DFT results

Formula & Space group & System & Functional & Remark & Result \\
\hline
hausmannite (Mn₃O₄) & - & (001)-oriented surface, top layer half a plane of Mn, then Mn₂O₄, from the bulk band edges & HSE06 & - & CBM depth below vacuum 3.31 eV \\
sulvanite Cu3NbTe4 & P-43m & F on Te's site & HSE06 & further charges may be stable & (+1/0) CTL above the VBM 1.01 eV; (+1/0) CTL below the CBM 0.52 eV \\